{"formula": "pristine W(100)", "case": "one impact of a neutral 15 eV He atom, incident along the normal, on a line that passes 1.21 Å from W at the top and 1.58 Å from W at the top, slab at 0 K, at the moment of the greatest force on the projectile", "xc": "DFT-r2SCAN", "remark": "not checked against measurements; one trajectory, not a mean", "potential energy change ΔE_pot from the resting slab and far-off projectile [eV]": 12.71}
{"formula": "graphite(0001)", "case": "one impact of a neutral 30 eV Ar atom, incident along the normal, aimed at a point 0.1 Å from the highest C atom, on a line that passes 0.10 Å from C at the top and 1.36 Å from C at the top, slab at 0 K, at the moment of the greatest force on the projectile", "xc": "PBEsol on r²SCAN geometries", "remark": "not checked against measurements; one trajectory, not a mean", "potential energy change ΔE_pot from the resting slab and far-off projectile [eV]": 14.46}
{"formula": "pristine Pt(111)", "case": "one impact of a neutral 6.8 eV Xe atom, θ_i = 45° from the normal, impact parameters b_1 = 1.17 Å and b_2 = 1.94 Å (both top-layer Pt), T_s = 0 K, at F_max on the projectile", "xc": "RPBE on r²SCAN geometries", "remark": "not checked against measurements; one trajectory, not a mean", "potential energy change ΔE_pot from the resting slab and far-off projectile [eV]": 3.89}
{"formula": "Si(100)-(2×1):Cl with one Cl per dimer Si atom", "case": "one impact of a neutral 50 eV Ar atom, incident at 75° from the normal, on a line that passes 1.52 Å from Cl 1.9 Å above the top and 0.90 Å from Cl 1.9 Å above the top, slab at 0 K, at the moment of the greatest force on the projectile", "xc": "DFT-r2SCAN", "remark": "not checked against measurements; one trajectory, not a mean", "potential energy change ΔE_pot from the resting slab and far-off projectile [eV]": 6.02}
{"formula": "pristine Cu(111)", "case": "one impact of a neutral 35 eV Ar atom, incident along the normal, on a line that passes 0.71 Å from Cu at the top and 1.90 Å from Cu at the top, slab at 0 K, at the moment of the greatest force on the projectile", "xc": "PBEsol on r²SCAN geometries", "remark": "not checked against measurements; one trajectory, not a mean", "potential energy change ΔE_pot from the resting slab and far-off projectile [eV]": 17.58}
{"formula": "clean monoclinic HfO2(-111) surface", "case": "one impact of a neutral 25 eV Cl atom, incident along the normal, on a line that passes 0.80 Å from O 1.2 Å below the top and 1.59 Å from Hf 1.2 Å below the top, slab at 0 K, at the moment of the greatest force on the projectile", "xc": "PBEsol on r²SCAN geometries", "remark": "not checked against measurements; one trajectory, not a mean", "potential energy change ΔE_pot from the resting slab and far-off projectile [eV]": 11.60}
{"formula": "monolayer MoS2", "case": "one impact of a neutral 5 eV Cl atom, incident along the normal, on a line that passes 1.44 Å from S at the top and 1.89 Å from S at the top, slab at 0 K, at the moment of the greatest force on the projectile", "xc": "DFT-r2SCAN", "remark": "not checked against measurements; one trajectory, not a mean", "potential energy change ΔE_pot from the resting slab and far-off projectile [eV]": 3.71}
{"formula": "bare Ru(0001)", "case": "one impact of a neutral 5 eV H atom, incident along the normal, aimed at a point 0.1 Å from the highest Ru atom, on a line that passes 0.10 Å from Ru at the top and 1.48 Å from Ru 2.0 Å below the top, slab at 0 K, at the moment of the greatest force on the projectile", "xc": "PBEsol on r²SCAN geometries", "remark": "not checked against measurements; one trajectory, not a mean; leaves out the loss to the electrons, which may be larger", "potential energy change ΔE_pot from the resting slab and far-off projectile [eV]": 4.92}
{"formula": "Cl/Si0.5Ge0.5(100)-(2×1) at a coverage of 1 Cl per dimer atom", "case": "one impact of a neutral 25 eV Ar atom, incident along the normal, aimed at a point 0.1 Å from the highest atom, which is Cl, on a line that passes 0.10 Å from Cl 2.0 Å above the top and 0.75 Å from Ge at the top, slab at 0 K, at the moment of the greatest force on the projectile", "xc": "DFT-r2SCAN", "remark": "not checked against measurements; one trajectory, not a mean", "potential energy change ΔE_pot from the resting slab and far-off projectile [eV]": 14.07}